First-principles data

[r²SCAN+SOC] Rb2NbCl6 (Fm-3m), neutral Nb interstitial, 36-atom cell: DOS within ~0.4 eV of E_F = 0.723 states/eV per atom
[r²SCAN+SOC] SnAlGa₅ (No. 123), neutral Ga_Sn, 28 atoms/cell: DOS within ~0.4 eV of E_F = 0.374 states/eV per atom
[r2SCAN meta-GGA] GaAlRh₄FeAg (No. 119): DOS within ~0.4 eV of E_F = 0.441 states/eV per atom, near-E_F spin polarization = -20.05 %, largest on-site spin moment = 3.386 μB
[r2SCAN meta-GGA] CrTiHfN3 (P3m1) (remark: not the ground state): DOS within ~0.4 eV of E_F = 0.321 states/eV per atom, near-E_F spin polarization = -6.03 %, largest on-site spin moment = 2.399 μB
[SCAN+rVV10] MoNbBa₂O₆ (No. 225): DOS within ~0.4 eV of E_F = 0.143 states/eV per atom, near-E_F spin polarization = 46.75 %, largest on-site spin moment = 2.215 μB
[HSE12s] Mo₃Ta (No. 123): DOS within ~0.4 eV of E_F = 0.414 states/eV per atom
[r2SCAN meta-GGA] SnGe₂ (No. 8), Sb_Sn (next to 1 Ge and 3 Sn), 1 out of 12: DOS within ~0.4 eV of E_F = 0.188 states/eV per atom
[DFT (PBEsol)] Co₁₂Y₂P₇ (No. 174), Se_P (site 1 of 3), 1 out of 14: DOS within ~0.4 eV of E_F = 0.705 states/eV per atom, near-E_F spin polarization = -2.34 %, total magnetic moment per cell = 8.022 μB, largest on-site spin moment = 0.583 μB
[DFT (PBEsol)] Pt₁₄MnNb (No. 123): DOS within ~0.4 eV of E_F = 1.022 states/eV per atom, near-E_F spin polarization = 9.19 %, largest on-site spin moment = 3.693 μB
[r2SCAN meta-GGA] InZnNiTi (No. 216), neutral V_Zn, 32 atoms/cell: DOS within ~0.4 eV of E_F = 0.467 states/eV per atom
[HSE06 hybrid DFT] Y3IrRhPtZn3 (P3), Pd substituting for Rh, 1 in 6: DOS within ~0.4 eV of E_F = 0.453 states/eV per atom
[WC] AgTi₂ (No. 139): DOS within ~0.4 eV of E_F = 0.788 states/eV per atom